Computed values

Q: What does harmonic transition-state theory on rev-vdW-DF2 give for the reaction HI* → H* + I* on Mo(110) precovered with 1.1 PhMe per nm² (1.75 nm² cell) (remark: this method missed its lab check on clean surfaces' barriers; any barrier to entering the layer is left out)?
A: The log10 of the reactive uptake coefficient at 300 °C, excluding site blocking by the layer is 0.0.

Q: What does harmonic transition-state theory on optB88-vdW//rev-vdW-DF2 give for the reaction N2H4* → 2 NH2* on Ru(0001) precovered with 1.9 chd per nm² (1.59 nm² cell, chd: 1,3-cyclohexadiene) (remark: the same calculation in rev-vdW-DF2 missed its lab check on clean surfaces' barriers; any barrier to entering the layer is left out)?
A: The log10 of the reactive uptake coefficient at 300 °C, excluding site blocking by the layer is 0.0.

Task: estimate the harmonic transition-state theory on RPBE//rev-vdW-DF2 result for the elementary step HCOOH* → CHOH* + O* on the Ir(111) surface precovered by 2.5 Me-amd nm⁻² (1.61 nm² cell, Me-amd: N,N'-dimethylacetamidinate) (remark: any barrier to entering the layer is left out).
Answer: log10 of the reactive uptake coefficient at 300 °C, excluding site blocking by the layer -17.1